HSE06 predicts that Ta2V3Sn (P63/mmc) has a mean density of states in a window of roughly ±0.4 eV centred on E_F of 0.786 states/eV per atom.
PBEsol gives a Li_Cu center in Ba3Au4Cu2 (C2/m) (1 in 6) a mean density of states in a window of roughly ±0.4 eV centred on E_F of 0.440 states/eV per atom.
mBEEF predicts that VB3 (R-3m) has a mean density of states in a window of roughly ±0.4 eV centred on E_F of 0.197 states/eV per atom.
PBEsol predicts that Pt3In4 (R-3m) has a mean density of states in a window of roughly ±0.4 eV centred on E_F of 0.417 states/eV per atom.
HSE06 gives a Mg_In center in CsCl-type RhIn (Pm-3m) (1 in 16) a mean density of states in a window of roughly ±0.4 eV centred on E_F of 0.323 states/eV per atom.
r2SCAN predicts that a neutral Fe-on-Pt antisite (site 4 of 4) in Zr2FePt9 (P4/mmm) (24-atom cell) (remark: not the ground state) has a mean density of states in a window of roughly ±0.4 eV centred on E_F of 0.387 states/eV per atom, an electron spin polarization in an energy window around E_F of -33.12 %, a net magnetic moment of the simulation cell (spin only) of 12.79 μB and a maximum atom-resolved spin moment of 3.583 μB.
LDA predicts that V8N (P42/mnm) has a mean density of states in a window of roughly ±0.4 eV centred on E_F of 1.069 states/eV per atom.
r2SCAN predicts that a Ti_Mn center (site 1 of 5) in Mn14FeCo (P4/mmm) (1 in 28) (remark: doubtful) has a mean density of states in a window of roughly ±0.4 eV centred on E_F of 0.740 states/eV per atom, an electron spin polarization in an energy window around E_F of -24.60 %, a net magnetic moment of the simulation cell (spin only) of 42.17 μB and a maximum atom-resolved spin moment of 4.029 μB.
LAK predicts that Y2Ni2Si (C2/m) has a mean density of states in a window of roughly ±0.4 eV centred on E_F of 0.631 states/eV per atom.
vdW-DF-cx gives Sr2In2Bi2As (C2/m) a mean density of states in a window of roughly ±0.4 eV centred on E_F of 0.332 states/eV per atom.
HSE03 predicts that a V_Nb[0] center (site 4 of 5) in Nb10Mo (C2/m) (33-atom cell) has a mean density of states in a window of roughly ±0.4 eV centred on E_F of 1.128 states/eV per atom.
AM05 gives a V_Sr[0] center in SrZnSi (P63/mmc) (24-atom cell) a mean density of states in a window of roughly ±0.4 eV centred on E_F of 0.424 states/eV per atom.
vdW-DF gives a Sc_Hf[0] center in ScHfN2 (P63/mmc) (32-atom cell) a mean density of states in a window of roughly ±0.4 eV centred on E_F of 0.266 states/eV per atom.
PBEsol gives a Pb_Ir center in A15 Cr3Ir (1 in 8) a mean density of states in a window of roughly ±0.4 eV centred on E_F of 1.281 states/eV per atom.
vdW-DF2 gives a neutral In-on-Er antisite in ErPd2In (Fm-3m) (32-atom cell) (remark: doubtful) a mean density of states in a window of roughly ±0.4 eV centred on E_F of 1.183 states/eV per atom.
BEEF-vdW predicts that Hf2Zr3TiIn2 (Fmmm) has a mean density of states in a window of roughly ±0.4 eV centred on E_F of 1.041 states/eV per atom and a ΔE_mix vs. P4/mmm HfTi2In and P4/mmm HfZr2In of 13.79 meV/atom.